First-principles data

At the PBEsol level, TiW2(001) surface (space group I4/mmm) (4.7 Å film) shows a surface energy of 4.22 J/m2.